Calculated properties

| formula | symmetry | system | theory | remark | result |
|---|---|---|---|---|---|
| Nb-W compound Nb3W | Pm-3n | - | PBEsol | - | electronic density of states near the Fermi level (within about 0.4 eV) 1.189 states/eV per atom |
| Pd-Sn compound PdSn2 | Fm-3m | - | LDA | doubtful | electronic density of states near the Fermi level (within about 0.4 eV) 0.363 states/eV per atom |
| Y-Pd-Ag compound Y3PdAg2 | P4/mmm | - | HISS | - | electronic density of states near the Fermi level (within about 0.4 eV) 0.559 states/eV per atom |
| hafnium indium nitride (Hf2InN2) | P2/m | - | r2SCAN+D3(BJ) | - | electronic density of states near the Fermi level (within about 0.4 eV) 0.261 states/eV per atom; G_Hill 65.97 GPa; Young's modulus (Voigt–Reuss–Hill average) 158.5 GPa; frequency of the highest optical mode at Γ in the computed cell 644.1 cm⁻¹; Poisson's ratio (Hill) 0.201; polycrystalline P-wave velocity 4.165 km/s |
| AlB2-type ScB2 | P6/mmm | - | LDA | - | electronic density of states near the Fermi level (within about 0.4 eV) 0.306 states/eV per atom |
| MgScPdZn | Imm2 | - | r²SCAN | - | electronic density of states near the Fermi level (within about 0.4 eV) 0.543 states/eV per atom; formation energy referenced to the Fm-3m phases of Sc2PdZn and Mg2PdZn -32.39 meV per atom |
| copper germanide (Cu3Ge) | Pm-3m | - | WC | - | electronic density of states near the Fermi level (within about 0.4 eV) 0.313 states/eV per atom |
| hafnium zirconium chromium nitride (HfZrCrN3) | C2 | - | r2SCAN+rVV10 | - | electronic density of states near the Fermi level (within about 0.4 eV) 0.279 states/eV per atom; degree of spin polarisation around E_F 4.77 %; maximum local spin moment 2.698 μ_B |
| A15 V3Ge | Pm-3n | - | r2SCAN+D3(BJ) | - | electronic density of states near the Fermi level (within about 0.4 eV) 1.184 states/eV per atom |
| Zr-Zn-Al compound ZrZnAl2 | Cmmm | - | HSE03+SOC | - | electronic density of states near the Fermi level (within about 0.4 eV) 0.232 states/eV per atom |
| Sb2GaP3 | R3 | at the lattice parameters of In2GaP3 | OFR2 | - | electronic density of states near the Fermi level (within about 0.4 eV) 0.430 states/eV per atom |
| Ba-Ca-Mg compound BaCa4Mg | P4/mmm | - | LDA | - | electronic density of states near the Fermi level (within about 0.4 eV) 1.292 states/eV per atom |